Computed values

ordered Mg0.2Hg0.8Te [P3m1] / r2SCAN+rVV10 / ΔHf -0.32 eV atom⁻¹
BaGd2O4 [Pnma] / DFT (r2SCAN) / ΔHf -3.48 eV atom⁻¹
LaAl5 [P6/mmm] / r2SCAN+rVV10 / ΔHf -0.28 eV atom⁻¹
CaBi2Te4 [R-3m] / hybrid DFT (HSE06) / ΔHf -0.69 eV atom⁻¹
ordered CuGa0.5Al0.5SeS [C2] / DFT (r2SCAN) / ΔHf -0.74 eV atom⁻¹
ZrNbNi6 [P-6m2] / DFT-PBEsol / ΔHf -0.40 eV atom⁻¹
CeCu4Si3 [P4/mmm] / DFT (r2SCAN) / ΔHf -0.37 eV atom⁻¹
Lu5Si3 [P63/mcm] / DFT (r2SCAN) / ΔHf -0.76 eV atom⁻¹
PrGa2Al2 [I4/mmm] / DFT (r2SCAN) / ΔHf -0.51 eV atom⁻¹
Er2GeS [R-3m] / DFT (r2SCAN) / ΔHf -1.67 eV atom⁻¹
AgSbSe3 [Pnma] / r2SCANh / ΔHf -0.13 eV atom⁻¹
Tl2BiTe3 [Immm] / r2SCAN+rVV10 / ΔHf -0.27 eV atom⁻¹
Hf5Sb9 [P4/n] / DFT (r2SCAN) / ΔHf -0.50 eV atom⁻¹
MgInCrSe4 [Imma] / DFT (r2SCAN) / ΔHf -0.95 eV atom⁻¹
ordered Hf0.875Ti0.125O2 [P1] / r2SCAN+rVV10 / ΔHf -3.77 eV atom⁻¹
InCrO3 [Pnma] / r2SCAN+rVV10 / ΔHf -2.17 eV atom⁻¹
orthorhombic AgInS2 / r2SCAN+rVV10 / ΔHf -0.55 eV atom⁻¹
Pd3S [Cmcm] / DFT (r2SCAN) / ΔHf -0.27 eV atom⁻¹
Lu16NbV15O64 [I-4m2] / DFT (r2SCAN) / ΔHf -3.25 eV atom⁻¹
Mg8Sc15VO32 [R-3m] / PBE0 / ΔHf -3.41 eV atom⁻¹
YZnAsO [P4/nmm] / HSE06+D3 / ΔHf -2.03 eV atom⁻¹
HoAl3 [Pm-3m] / DFT (r2SCAN) / ΔHf -0.45 eV atom⁻¹
Ca5LaGeSbN2 [Pmmm] / DFT (r2SCAN) / ΔHf -1.18 eV atom⁻¹
Ti2Be2Ga [Cmmm] / DFT (r2SCAN) / ΔHf -0.37 eV atom⁻¹
CdAl2O4 [R3m], no spin / DFT (r2SCAN) / ΔHf -2.65 eV atom⁻¹; vs measured: CdAl2O4 (phase not stated): formation enthalpy -1919 kJ/mol (298 K)
Sc3Pt5 [P-62m] / DFT (r2SCAN) / ΔHf -1.19 eV atom⁻¹
CaRhSb [Pnma] / r2SCAN+rVV10 / ΔHf -0.90 eV atom⁻¹
Sr2YOsO6 [P21/c] / DFT (r2SCAN) / ΔHf -2.75 eV atom⁻¹
BaPb7Zr4Ti4O24 [Fmm2] / r2SCANh / ΔHf -2.73 eV atom⁻¹
Zr6CN2 [P-31m] / DFT (r2SCAN) / ΔHf -1.13 eV atom⁻¹
CaHf4N6 [C2/m] / DFT (r2SCAN) / ΔHf -1.78 eV atom⁻¹
HfZr3O [R3] / DFT (r2SCAN) / ΔHf -1.22 eV atom⁻¹